DFT results

DFT-r2SCAN run on crystalline Pt3W on amorphous ZrO2 with 2 O/nm² between them (remark: a learned potential made the glass; this method failed its lab check) finished: effective work function = 4.992 eV
DFT-r2SCAN run on MgPt on amorphous SiO2 (remark: a learned potential made the glass) finished: effective work function = 3.415 eV, work function of the parted electrode = 3.460 eV, unrelaxed work of separation = 1.111 J/m²
DFT-r2SCAN run on crystalline WN on a HfSiO₄ substrate, with 4.5 O/nm² at the interface (remark: a learned potential made the glass; this method failed its lab check) finished: effective work function = 4.975 eV
DFT-r2SCAN run on HfTi on a HfO₂ substrate (remark: a learned potential made the glass; this method failed a lab check: effective work function on HfO₂) finished: effective work function = 3.564 eV
DFT-r2SCAN run on Co3Ir on amorphous SiO2 (remark: a learned potential made the glass) finished: effective work function = 4.346 eV, work function of the parted electrode = 4.448 eV, unrelaxed work of separation = 0.976 J/m²
DFT-r2SCAN run on crystalline RhW on an Al₂O₃ substrate, with 2 O/nm² at the interface (remark: a learned potential made the glass; this method failed its lab check) finished: effective work function = 4.689 eV
DFT-r2SCAN run on crystalline Al3Ta on amorphous Al2O3 with 2 O/nm² between them (remark: a learned potential made the glass; this method failed its lab check) finished: effective work function = 3.854 eV
DFT-r2SCAN run on crystalline ZrN on amorphous HfSiO4 with 4.5 O/nm² between them (remark: a learned potential made the glass; this method failed its lab check) finished: effective work function = 4.373 eV
DFT-r2SCAN run on ZrSi3 on amorphous Al2O3 (remark: a learned potential made the glass; this method failed a lab check: effective work function on HfO₂) finished: effective work function = 4.021 eV
DFT-r2SCAN run on largely disordered Zr₃Mo on a ZrO₂ substrate, with 7 O/nm² at the interface (remark: a learned potential made the glass; this method failed its lab check) finished: effective work function = 3.527 eV
DFT-r2SCAN run on crystalline Ti3Mo on amorphous ZrO2 with 7 O/nm² between them (remark: a learned potential made the glass; this method failed its lab check) finished: effective work function = 3.574 eV
DFT-r2SCAN run on largely disordered IrPb on a HfO₂ substrate, with 4.5 O/nm² at the interface (remark: a learned potential made the glass; this method failed its lab check) finished: effective work function = 4.941 eV
DFT-r2SCAN run on BeNb on an Al₂O₃ substrate (remark: a learned potential made the glass; this method failed a lab check: effective work function on HfO₂) finished: effective work function = 3.821 eV
DFT-r2SCAN run on Ir₃Ba on a SiO₂ substrate (remark: a learned potential made the glass) finished: effective work function = 3.144 eV, work function of the parted electrode = 2.120 eV, unrelaxed work of separation = 1.227 J/m²
DFT-r2SCAN run on crystalline MoTa on an Al₂O₃ substrate, with 4.5 O/nm² at the interface (remark: a learned potential made the glass; this method failed its lab check) finished: effective work function = 4.276 eV
DFT-r2SCAN run on crystalline NbPt on amorphous ZrO2 with 2 O/nm² between them (remark: a learned potential made the glass; this method failed its lab check) finished: effective work function = 4.074 eV